Computed values

r²SCAN gives LiCdP (Pnma) a density of 4.34 g/cm³, an energy above competing phases of 48 meV/atom and a cohesive energy of 2.53 eV/atom.

r2SCAN+rVV10 gives TlSbSe2 (P2_1/m, #11) a density of 7.15 g/cm³, an energy above competing phases of 7 meV/atom and a cohesive energy of 3.02 eV/atom.

r²SCAN gives SrCuIO6 (P2/m, #10) a density of 5.01 g/cm³, an energy above competing phases of 116 meV/atom and a cohesive energy of 3.74 eV/atom.

Experiment gives PbTiO3 (P4mm) a density of 7.9 g/cm³ (single crystal). r2SCAN+rVV10 gives lead titanate (R-3, #148) a density of 6.62 g/cm³ and a cohesive energy of 5.87 eV/atom.

PBE predicts that rubidium dititanate (C2/m, #12) has a density of 3.73 g/cm³ and a cohesive energy of 5.75 eV/atom.

r2SCAN+D4 predicts that GeNCl (Pmn2_1, #31) has a density of 3.54 g/cm³.

r²SCAN gives Cd3PI3 (Pm) a density of 4.84 g/cm³, an energy above competing phases of -17 meV/atom and a cohesive energy of 2.03 eV/atom.

PBE gives Fe2CrSi (Fm-3m, #225) a density of 7.29 g/cm³, an energy above competing phases of 64 meV/atom, a cohesive energy of 4.89 eV/atom and a states at Fermi level of 0.87 per eV per atom.

r²SCAN predicts that CoMn2Fe3O8 (R-3m, #166) has a density of 5.24 g/cm³, an energy above competing phases of 29 meV/atom and a cohesive energy of 5.14 eV/atom.

r2SCAN+rVV10 predicts that CsCuWSe4 (Pma2, #28) has a density of 4.90 g/cm³, an energy above competing phases of 79 meV/atom and a cohesive energy of 4.09 eV/atom.

r²SCAN predicts that trilayer Ruddlesden–Popper Pr4Ni3O10 (I4/mmm, #139) has a density of 7.44 g/cm³, an energy above competing phases of 12 meV/atom and a states at Fermi level of 0.09 per eV per atom.

r²SCAN predicts that Cs2CaSi4 (Cmcm) has a density of 2.61 g/cm³, an energy above competing phases of 140 meV/atom and a cohesive energy of 3.30 eV/atom.